DFT results

monoclinic InGe2TaTe8 (Cm), -0.75% [010] uniaxial strain by optB88-vdW → mean density of states in a window of roughly ±0.4 eV centred on EF 0.345 states/eV per atom